## Ba2NpS5Zn (Cmc2_1, orthorhombic)
r²SCAN+rVV10 shifted to the HSE06 gap results
real part of the refractive index for E ∥ a at 589 nm: 2.48
n (E ∥ b, λ = 589 nm): 2.43
n_c(589 nm): 2.33

## Cs3H6Rh (Fm-3m, cubic)
r²SCAN shifted to the HSE06 gap results
direct absorption onset at α = 10 μm⁻¹: 5.25 eV
α_direct at λ = 589 nm: 0.00 per μm
ideal PCE at 0.5 μm absorber thickness (direct transitions only): 0.0 %